{"compound": "HoNi4In6", "space_group": "I-42m", "system": "(001) surface, slab: large", "method": "DFT-r2SCAN", "r2SCAN-calculated fluorine adsorption energy ΔE_F [eV]": -1.945}
{"compound": "YPt3Al2", "space_group": "P63/mmc", "system": "(11-20) surface, slab: large", "method": "DFT-r2SCAN", "r2SCAN-calculated fluorine adsorption energy ΔE_F [eV]": -2.203}
{"compound": "Hf2Ta2C3", "space_group": "C2/m", "method": "DFT-r2SCAN", "remark": "−2.86 eV on another face", "r2SCAN-calculated fluorine adsorption energy ΔE_F [eV]": -2.111}
{"compound": "(112)-oriented NbCo2B4 surface", "space_group": "Immm", "method": "DFT-r2SCAN", "r2SCAN-calculated fluorine adsorption energy ΔE_F [eV]": -0.975}
{"compound": "(111)-oriented Hf2GeSb3 surface", "space_group": "P-4m2", "system": "slab: large", "method": "DFT-r2SCAN", "r2SCAN-calculated fluorine adsorption energy ΔE_F [eV]": -2.06}
{"compound": "(01-12)-oriented Ti8C5 surface", "space_group": "R-3m", "method": "DFT-r2SCAN", "r2SCAN-calculated fluorine adsorption energy ΔE_F [eV]": -2.744}
{"compound": "(01-12)-oriented Ta6C3N surface", "space_group": "R3", "method": "DFT-r2SCAN", "r2SCAN-calculated fluorine adsorption energy ΔE_F [eV]": -2.424}
{"compound": "(100)-oriented II-Ni4Nb2O9 surface", "method": "DFT-r2SCAN", "r2SCAN-calculated fluorine adsorption energy ΔE_F [eV]": 1.163}
{"compound": "RuRh2", "space_group": "I4/mmm", "system": "(103) surface", "method": "DFT-r2SCAN", "r2SCAN-calculated fluorine adsorption energy ΔE_F [eV]": -0.316}
{"compound": "(100)-oriented Hf3GaC surface", "space_group": "Pm-3m", "system": "slab: large", "method": "DFT-r2SCAN", "r2SCAN-calculated fluorine adsorption energy ΔE_F [eV]": -2.689}
{"compound": "Fe3Al4", "space_group": "I4/mmm", "system": "(001) surface", "method": "DFT-r2SCAN", "r2SCAN-calculated fluorine adsorption energy ΔE_F [eV]": -2.175}
{"compound": "TiWB", "space_group": "Cmcm", "method": "DFT-r2SCAN", "remark": "−1.93 eV on another face", "r2SCAN-calculated fluorine adsorption energy ΔE_F [eV]": -2.322}
{"compound": "Ti3NbAl2", "space_group": "P-3m1", "system": "(11-20) surface", "method": "DFT-r2SCAN", "r2SCAN-calculated fluorine adsorption energy ΔE_F [eV]": -2.682}
{"compound": "SrNi2Ge2", "space_group": "I4/mmm", "system": "(103) surface", "method": "DFT-r2SCAN", "r2SCAN-calculated fluorine adsorption energy ΔE_F [eV]": -1.972}
{"compound": "(201)-oriented TiTa2B2 surface", "space_group": "P4/mbm", "method": "DFT-r2SCAN", "r2SCAN-calculated fluorine adsorption energy ΔE_F [eV]": -2.546}
{"compound": "(100)-oriented niobium monoxide surface", "space_group": "Pm-3m", "method": "DFT-r2SCAN", "r2SCAN-calculated fluorine adsorption energy ΔE_F [eV]": -2.384}
{"compound": "(111)-oriented ScCu4Sn surface", "space_group": "F-43m", "method": "DFT-r2SCAN", "r2SCAN-calculated fluorine adsorption energy ΔE_F [eV]": -1.328}
{"compound": "Ta6CN2", "space_group": "P-31m", "method": "DFT-r2SCAN", "remark": "−2.38 eV and −2.95 eV on other faces", "r2SCAN-calculated fluorine adsorption energy ΔE_F [eV]": -2.454}
{"compound": "HfNb3C4", "space_group": "Pm-3m", "system": "(100) surface", "method": "DFT-r2SCAN", "r2SCAN-calculated fluorine adsorption energy ΔE_F [eV]": -1.652}
{"compound": "(100)-oriented ZrTiC surface", "space_group": "F-43m", "system": "slab: large", "method": "DFT-r2SCAN", "r2SCAN-calculated fluorine adsorption energy ΔE_F [eV]": -3.044}
{"compound": "B2 NiAl", "space_group": "Pm-3m", "system": "(110) surface, slab: large", "method": "DFT-r2SCAN", "r2SCAN-calculated fluorine adsorption energy ΔE_F [eV]": -0.908}
{"compound": "(11-20)-oriented ZrAgIn surface", "space_group": "P-6m2", "system": "slab: large", "method": "DFT-r2SCAN", "r2SCAN-calculated fluorine adsorption energy ΔE_F [eV]": -2.445}
{"compound": "(001)-oriented Hf11N12 surface", "space_group": "P-1", "method": "DFT-r2SCAN", "r2SCAN-calculated fluorine adsorption energy ΔE_F [eV]": -2.371}
{"compound": "(0001)-oriented Ta4Fe3 surface", "space_group": "P6/mmm", "method": "DFT-r2SCAN", "r2SCAN-calculated fluorine adsorption energy ΔE_F [eV]": -2.563}
{"compound": "(116)-oriented TiGa2 surface", "space_group": "I4_1/amd", "method": "DFT-r2SCAN", "r2SCAN-calculated fluorine adsorption energy ΔE_F [eV]": -1.711}
{"compound": "(001)-oriented Fe5SiB2 surface", "space_group": "I4/mcm", "method": "DFT-r2SCAN", "r2SCAN-calculated fluorine adsorption energy ΔE_F [eV]": -1.506}
{"compound": "(110)-oriented ordered Hf0.5Zr0.5Ru surface", "space_group": "Fm-3m", "method": "DFT-r2SCAN", "r2SCAN-calculated fluorine adsorption energy ΔE_F [eV]": -2.32}
{"compound": "(110)-oriented Mg2NiIr5B2 surface", "space_group": "P4/mbm", "method": "DFT-r2SCAN", "r2SCAN-calculated fluorine adsorption energy ΔE_F [eV]": -2.278}
{"compound": "(10-10)-oriented MAX-phase Ti2GaN surface", "method": "DFT-r2SCAN", "r2SCAN-calculated fluorine adsorption energy ΔE_F [eV]": -1.973}
{"compound": "(110)-oriented rutile tungsten dioxide surface", "space_group": "P4_2/mnm", "method": "DFT-r2SCAN", "r2SCAN-calculated fluorine adsorption energy ΔE_F [eV]": -2.144}
{"compound": "(103)-oriented Sc2Ni3IrSi4 surface", "space_group": "P4mm", "system": "slab: large", "method": "DFT-r2SCAN", "r2SCAN-calculated fluorine adsorption energy ΔE_F [eV]": -2.034}
{"compound": "(10-10)-oriented CoGa2Al6 surface", "space_group": "P-62m", "method": "DFT-r2SCAN", "r2SCAN-calculated fluorine adsorption energy ΔE_F [eV]": -2.164}